r2SCAN+rVV10 gives the Ti$_{\mathrm{Fe}}$ defect in Cs$_4$KLiFe$_2$F$_{12}$ (R$\bar{3}$m) (1 in 4) (remark: doubtful: it includes the strain energy of another functional's geometry) a substitutional energy of -4.23 eV.
r2SCAN meta-GGA gives the Mn$_{\mathrm{Ni}}$ defect (11-fold site) in Ni$_2$Ge (P6$_3$/mmc) (1 in 24) (remark: doubtful: it includes the strain energy of another functional's geometry) a substitutional energy of 0.82 eV.
rVV10 gives the Cl$_{\mathrm{Se}}$ defect (site 6 of 7) in Sn$_2$Ge$_2$SSe$_7$ (P1) (1 in 14) a substitutional energy of -1.34 eV.
HSE06 hybrid DFT predicts that the Bi$_{\mathrm{Sn}}$ defect (site 1 of 4) in ordered Sn$_{0.4}$Ge$_{0.6}$ (Cm) (1 in 12) has a substitutional energy of 0.96 eV.
PET-MAD-S 1.6 (machine-learned potential) predicts that the Al$_{\mathrm{Ti}}$ defect in AlB2-type TiB$_2$ (1 in 8) has a substitutional energy of 3.62 eV.
MACE-MPA-0 (machine-learned potential) predicts that the Hg$_{\mathrm{Ga}}$ defect (site 1 of 3) in Zr$_3$Ga$_5$ (Cmcm) (1 in 20) has a substitutional energy of 1.09 eV.
PET-OMAD-S+D3(BJ) (machine-learned potential) predicts that the Sn$_{\mathrm{In}}$ defect in Sc$_4$InAlN$_6$ (Pmm2) (1 in 4) has a substitutional energy of -0.33 eV.
GGA-PBEsol gives the Eu$_{\mathrm{Sr}}$ defect in Sr$_2$Ag$_4$ZnSn$_3$ (C222) (1 in 6) a substitutional energy of -0.07 eV.
optB88-vdW predicts that the Sn$_{\mathrm{Al}}$ defect (site 3 of 3) in In$_2$Al$_5$Sb$_7$ (I$\bar{4}$m2) (1 in 10) has a substitutional energy of 1.22 eV.
HSE06+D3(BJ) gives the Br$_{\mathrm{Te}}$ defect in W$_2$Mo$_2$S$_7$Te (Pm) (1 in 4) (remark: doubtful: it includes the strain energy of another functional's geometry) a substitutional energy of 0.68 eV.
GGA-PBEsol gives the Au$_{\mathrm{Fe}}$ defect in FeNi$_5$ (Amm2) (1 in 6) a substitutional energy of 0.98 eV.
DFT-LDA predicts that Bi substituting for Si in Cu3Si (C2/m) (1 in 8) (remark: doubtful: it includes the strain energy of another functional's geometry) has a substitutional energy of 1.97 eV.
r2SCAN+SOC predicts that the Ag$_{\mathrm{Zn}}$ defect (6-fold site) in Ca$_3$PtZn$_8$ (R$\bar{3}$m) (1 in 32) (remark: doubtful: it includes the strain energy of another functional's geometry) has a substitutional energy of 0.14 eV.
HSE06 hybrid DFT predicts that the H$_{\mathrm{O}}$ defect in hexagonal ZrO (1 in 18) has a substitutional energy of 5.76 eV.
r2SCAN+rVV10 predicts that Br substituting for S (site 1 of 2) in SnPtS2Te2 (P3m1) (1 in 8) has a substitutional energy of -0.06 eV.
r2SCAN meta-GGA gives the Cl$_{\mathrm{O}}$ defect (site 4 of 6) in ZrW$_2$O$_8$ (Pmn2$_1$) (1 in 32) a substitutional energy of 1.88 eV.
HSE06 hybrid DFT gives Hf substituting for Nb in TiNb2Mo3 (P4/mmm) (1 in 8) (remark: doubtful: it includes the strain energy of another functional's geometry) a substitutional energy of 0.71 eV.
r2SCAN meta-GGA gives the P$_{\mathrm{S}}$ defect in Ti$_3$S (Cmcm) (1 in 6) a substitutional energy of 0.03 eV.
r2SCAN+rVV10+SOC predicts that Pb substituting for Mo (8-fold site) in Mo5Ge3C (P63/mcm) (1 in 20) (remark: doubtful: it includes the strain energy of another functional's geometry) has a substitutional energy of 4.00 eV.
GGA-PBEsol gives As substituting for O (site 2 of 3) in WPO5 (C2/c) (1 in 20) a substitutional energy of 4.97 eV.
HSE06 hybrid DFT predicts that the Sr$_{\mathrm{Ba}}$ defect (site 1 of 2) in BaTiO$_3$ (C222$_1$) (1 in 6) (remark: doubtful: it includes the strain energy of another functional's geometry) has a substitutional energy of 0.09 eV.
PET-OMat-S+D3(BJ) (machine-learned potential) gives the Ca$_{\mathrm{Sn}}$ defect in Cu$_2$ZnSnSe$_4$ (I$\bar{4}$2m) (1 in 4) a substitutional energy of -1.49 eV.
DFT-LDA predicts that the As$_{\mathrm{Ge}}$ defect (site 1 of 5) in Sn$_4$Si$_4$C$_3$Ge$_5$ (P1) (1 in 10) (remark: doubtful: it includes the strain energy of another functional's geometry) has a substitutional energy of 0.03 eV.
r2SCAN meta-GGA gives the Te$_{\mathrm{Ca}}$ defect in orthorhombic CaGeO$_3$ perovskite (1 in 8) a substitutional energy of 9.05 eV.